Crystal  Symmetry  System  Functional  Remark  γ_surf [J m-2]
distrontium cerium oxide (0 1 0) surface  Pbam, no. 55  10.3-Å-thick slab  HSE06  -  0.86
copper chromium disulfide (11-20) surface  R3m, no. 160  5.2-Å-thick slab  SCAN  doubtful: it includes the strain energy of another functional's geometry  0.87
FeCo3Ni8 (10-10) surface  P-31m, no. 162  3.7-Å-thick slab  PBEsol  -  2.80
MgSc5Ir4 (1 1 0) surface  P4/mmm, no. 123  8.9-Å-thick slab  optB88-vdW  doubtful: it includes the strain energy of another functional's geometry  1.69
NiSnBi (11-20) surface  R-3m, no. 166  4.2-Å-thick slab  HSE06  doubtful: it includes the strain energy of another functional's geometry  0.57
HfTiBi  Pnma  (010) surface, 7.6 Å film  HSE06  doubtful: it includes the strain energy of another functional's geometry  1.66
CdHg3ZnTe5 (11-20) surface  R3m, no. 160  4.5-Å-thick slab  r2SCAN+D3(BJ)  doubtful: it includes the strain energy of another functional's geometry  0.25
Ca2Au2PSb  P3m1  (11-20) surface, 6.7 Å film  rev-vdW-DF2  doubtful: it includes the strain energy of another functional's geometry  0.63
PdIn  P213  (001) surface, 5.2 Å film  r2SCAN  -  0.96
Cs4CaF5 (0 0 1) surface  I4/m, no. 87  9.0-Å-thick slab  SevenNet-l3i5 (machine-learned potential)  -  0.07
Co3AlSi5 (1 0 0) surface  C2/c, no. 15  11.4-Å-thick slab  r2SCAN+rVV10  doubtful: it includes the strain energy of another functional's geometry  2.10
orthorhombic BFO (0 0 1) surface  -  5.4-Å-thick slab  LDA  not the ground state; doubtful: it includes the strain energy of another functional's geometry  1.10
Ir5CuAl4 (1 1 0) surface  P4/mmm, no. 123  4.2-Å-thick slab  HSE06  doubtful: it includes the strain energy of another functional's geometry  2.50
InGa4Al (1 1 0) surface  C2/m, no. 12  11.8-Å-thick slab  r2SCAN  doubtful: it includes the strain energy of another functional's geometry  0.51
K2Sn3Te5 (1 0 0) surface  C2/m, no. 12  20.4-Å-thick slab  BEEF-vdW  doubtful: it includes the strain energy of another functional's geometry  0.19
Pb3SnSe2Te2 (0 1 0) surface  Cm, no. 8  4.4-Å-thick slab  r2SCAN+rVV10+SOC  doubtful: it includes the strain energy of another functional's geometry  0.30
Ni4Cu (1 1 0) surface  I4/m, no. 87  11.7-Å-thick slab  EAM (force field)  -  2.15
TiTaNi2Si2 (0 1 0) surface  Amm2, no. 38  7.9-Å-thick slab  r2SCAN  -  2.14
TiRuSi (1 0 0) surface  Pnma, no. 62  9.0-Å-thick slab  PBEsol  -  2.82
MgIn8 (0 0 1) surface  I4/mmm, no. 139  7.3-Å-thick slab  WC  doubtful: it includes the strain energy of another functional's geometry  0.43
Sc5NO5 (1 0 0) surface  C2/m, no. 12  14.0-Å-thick slab  HSE06  doubtful: it includes the strain energy of another functional's geometry  2.42
Mg8Bi (1 0 0) surface  I4/mmm, no. 139  4.9-Å-thick slab  r2SCAN  -  0.80
Ba2TaO4 (0 0 1) surface  I4/mmm, no. 139  19.9-Å-thick slab  HSE06  doubtful: it includes the strain energy of another functional's geometry  0.30
SrPt2Zn4  P42/mnm  (001) surface, 10.3 Å film  SevenNet-l3i5 (machine-learned potential)  -  0.85